Calculated properties

| compound | symmetry | method | ΔH<sub>f</sub> [eV per atom] |
|---|---|---|---|
| NbSiC<sub>2</sub> | P3m1, trigonal | PBE | 0.0 |